First-principles data

Formula & Case & Method & Remark & Vertical electron affinity [eV] \\
\hline
gaseous CoI(CO)3 & name: tricarbonyliodocobalt & ωB97M-V//ωB97X-D3(BJ) & not checked against measurements; the double hybrid and the other functionals disagree; a ground state's spin is unsure; probably a little low, as the bonds to iodine come out too short & 1.40 \\